Simulation summary

At the DFT (PBEsol) level, Pd5Li (space group Cmmm) shows an atomic volume of 14.1 Å³/atom.
According to DFT-LDA, Ag2SnSTe2 (space group P3m1) has a D(E) averaged from about 0.2 eV below to about 0.2 eV above E_F of 0.624 states/eV per atom.
At the HSE06+D3 level, bromoform (CHBr3) (space group P63) (at 1.5 GPa) shows an atomic volume of 22.4 Å³/atom.
According to rSCAN, Na5InF8 (space group R-3m) (started as R-3m) (remark: doubtful: it includes the strain energy of another functional's geometry) has an E_form of -2.90 eV/atom.
According to GW (G0W0 from r2SCAN), C5H4As2O3Se2 (space group P-1) (at 2 GPa) has a computed band-gap energy of 2.73 eV.
At the DFT-LDA level, NbNiAs (space group P-62m) (remark: without LO-TO splitting) shows a highest optical phonon frequency at Γ of 302 cm^-1.
At the r2SCAN meta-GGA level, CoFe6Ni7 (space group P4/mmm) (at 1.5 GPa) shows an atomic volume of 11.0 Å³/atom.
According to MACE-MPA-0 (machine-learned potential), Hf4IrRhCo2 (space group Amm2) (remark: without LO-TO splitting) has a highest optical phonon frequency at Γ of 171 cm^-1.
At the DFT (PBEsol) level, Hf2CS MAX phase (space group P63/mmc) shows an atomic volume of 14.5 Å³/atom.
According to DFT (PBEsol), titanium phosphide (space group Fm-3m) has an elastic stiffness c44 of 55.97 GPa, a polycrystalline Poisson's ratio ν (Hill average) of 0.256, a v_L (polycrystal) of 7.761 km s⁻¹, a transverse elastic wave velocity in the polycrystal of 4.443 km s⁻¹ and a Debye temperature Θ_D from the average sound velocity of 596.2 K.
According to r2SCAN+D3(BJ), C4H12F4O2Se2Sn2 (space group P-1) (at 8 GPa) has a calculated density of 4.007 g/cm³, a ⟨d_NN⟩ of 1.398 Å, a distance from F to its farthest first-shell neighbor of 2.333 Å and a (V − V_0)/V_0 of -23.68 %.
At the r2SCAN+rVV10 level, Zr4S4Se3Te (space group P3m1) (remark: doubtful: it includes the strain energy of another functional's geometry) shows an E_form of -1.64 eV/atom.
At the HSE06 hybrid DFT level, CdAg2C2O6 (space group P-3) shows a computed band-gap energy of 3.37 eV.
At the RPA@r2SCAN level, LiRhSe2 (space group R-3m) shows an E_form of -0.79 eV/atom.
At the DFT (PBEsol) level, AgInAl5 (space group P4/mmm) shows an atomic volume of 19.0 Å³/atom.
According to DFT-LDA, Al5Sb3Se3 (space group Pmm2) (+2.4% uniaxial strain along [010]) has a computed direct band gap of 0.735 eV.